Formula, Space group, Case, Method, Remark, ΔE_sub [eV]
CuBS2, I-42d, "Te substituting for B, 1 in 8", vdW-DF3-opt1, doubtful: it includes the strain energy of another functional's geometry, 3.92